In5BN6 (Pmm2) by B3LYP -> computed smallest direct gap 0.895 eV
CdHgS2 (P3m1, no. 156), (10-10) in-plane biaxial strain of +0.8% by DFT (PBEsol) (remark: doubtful: the gap is so narrow that the bands may be crossed or inverted) -> computed smallest direct gap 0.120 eV
Al2Ga2PSb3 (Amm2, no. 38), P = 1.5 GPa by HSE06@PBE -> computed smallest direct gap 0.862 eV
KLaTi2O6 (P4/mmm, no. 123) by GW (G0W0 from PBE) -> computed smallest direct gap 3.561 eV
GeSnO4 (Pmn21, no. 31) by PBEsol0 -> computed smallest direct gap 3.793 eV
benitoite (BaTiSi3O9), (10-10) in-plane biaxial strain of +0.5% by r2SCANh -> computed smallest direct gap 4.650 eV
BaMg2F6 (P-3m1, no. 164) by RPBE -> computed smallest direct gap 6.139 eV
InGaO3 (R32, no. 155) by HSE06+D3(BJ)-ATM -> computed smallest direct gap 3.511 eV [observed: InGaO3 (β-Ga2O3 type, C2/m): band gap 3.3 eV (approximate)]